{"compound": "fluorinated α-Al2O3(0001), with 15.3 F per nm²", "system": "ligand transfer F* + BBr3 → Br* + BFBr2, which hands Br to a top Al atom (originally bonded to 3 O and 3 F), 1.37 nm² cell", "method": "transition-state theory on rev-vdW-DF2//r2SCAN+rVV10", "remark": "r2SCAN+rVV10 missed its lab check on barriers; a surface atom is also pulled from its site", "log10 of the rate of passing over the activation barrier in s⁻¹ per available site, gas reactant at 1 Torr, 150 °C": -27.6, "log10 of the rate of passing over the activation barrier in s⁻¹ per available site, gas reactant at 1 Torr, 250 °C": -22.1, "log10 of the rate of passing over the activation barrier in s⁻¹ per available site, gas reactant at 1 Torr, 350 °C": -18.3, "base-10 logarithm of the forward rate constant in s⁻¹ at 150 °C, with the adsorbed state as the initial state": -18.7, "base-10 logarithm of the forward rate constant in s⁻¹ at 250 °C, with the adsorbed state as the initial state": -12.7, "base-10 logarithm of the forward rate constant in s⁻¹ at 350 °C, with the adsorbed state as the initial state": -8.7}
{"compound": "dried non-crystalline SiO₂ with strained, surface-exposed Si and free OH at an areal density of 1.4 nm⁻²", "system": "C atom (bonded to 2 H and 2 C; C-C 1.52 Å) of intact adsorbed BuPO3H2, surface concentration Γ = 0.69 nm⁻²", "method": "r2SCAN on r2SCAN+rVV10 geometries", "remark": "one small patch, and a learned potential made the glass; the surface is metastable, as it has a lower form; at best metastable, as a reacted form is lower", "C Bader charge (ground state) [e]": 0.12, "q_Bader(C) with the core hole (hole charge included) [e]": -1.07, "gain in QTAIM electron population of the adsorbate due to the core hole (exaggerates the charge transfer)": 0.05}
{"compound": "AlN", "system": "V(N), charge +1, atom: Al with 3 N at 1.87 to 1.88 Å, 1.9 Å from the defect", "method": "HSE06 ΔSCF on r2SCAN geometries", "remark": "such values missed their lab check, which had only other elements", "Al 2p XPS chemical shift relative to the defect-free host [eV]": 0.78}
{"compound": "beta-Si₃N₄", "system": "Auᵢ, lowest-energy structure taken separately for each charge", "method": "HSE06", "remark": "not checked against measurements", "hydrostatic strain-induced shift in formation energy for charge state q = +1 at ΔV/V = -1.5%, with E_F at the valence band maximum [meV]": 116, "hydrostatic strain-induced shift in formation energy for charge state q = +1 at ΔV/V = +1.5%, with E_F at the valence band maximum [meV]": -111, "change in defect formation energy at -2% biaxial strain in the (001) plane for charge state +1, with the Fermi level at the VBM [meV]": 377, "change in defect formation energy at +2% biaxial strain in the (001) plane for charge state +1, with the Fermi level at the VBM [meV]": -305, "change in defect formation energy at -1% strain under uniaxial stress along [100], charge state +1, Fermi level at the VBM [meV]": 56, "change in defect formation energy at +1% strain under uniaxial stress along [100], charge state +1, Fermi level at the VBM [meV]": -43}
{"compound": "a-InGaZnO₄ at a low density of 4.75 g/cm³", "system": "Zn atom (neighbours O at 1.96, 1.96 and 2.15 Å; H at 1.73 Å; nearest metal Zn at 2.63 Å; 1.73 Å from the defect) at an O vacancy holding one H (charge +1; as H on metal; the missing O was bonded to 2 In and 1 Ga; nearest metals Ga at 1.9 Å, In at 2.4 Å, In at 2.9 Å, Zn at 3.3 Å and Zn at 4.0 Å)", "method": "LAK on r2SCAN geometries", "remark": "such values missed their lab check; a learned potential made the glass", "⁶⁷Zn quadrupolar coupling constant C_Q [MHz]": 20.9, "quadrupolar asymmetry parameter η_Q": 0.75}
{"compound": "the gas-phase dissociation TiCpMe2 → TiCpMe + CH3", "method": "r2SCAN-D4//ωB97X-D3(BJ)", "remark": "not checked against measurements", "BDE(0 K) [eV]": 2.43}
{"compound": "the gas-phase reaction [Be(OiPr)2]2 → 2 Be(OiPr)2", "method": "a collision-limit estimate on ωB97M-V//PBE0-D3(BJ)", "remark": "not checked against measurements", "log10 of the upper limit to the high-pressure-limit rate constant (s⁻¹) at 200 °C": -4.7, "log10 of the upper limit to the high-pressure-limit rate constant (s⁻¹) at 300 °C": -0.1, "log10 of the upper limit to the high-pressure-limit rate constant (s⁻¹) at 400 °C": 3.2}
{"compound": "amorphous In-Ga-Zn-O (In:Ga:Zn = 3:1:2)", "system": "Ga atom (bonded to 4 O; 3.51 Å from the defect) at an O vacancy holding one H (charge +1; as H on metal; the missing O was bonded to 1 In and 3 Zn; nearest metals Zn at 2.0 Å, In at 2.1 Å, Zn at 2.4 Å, Zn at 2.5 Å and Zn at 3.4 Å)", "method": "r²SCAN", "remark": "such values missed their lab check; a learned potential made the glass", "⁷¹Ga QCC (C_Q) [MHz]": 13.9, "quadrupolar asymmetry parameter η_Q": 0.58}